{"compound": "RaI2", "space_group": "Fm-3m", "method": "hybrid DFT (HSE06)", "computed band gap [eV]": 4.59}
{"compound": "tetragonal CuZn₂(PO₄)₂", "space_group": "I4cm, tetragonal", "method": "hybrid DFT (HSE06)", "computed band gap [eV]": 4.15}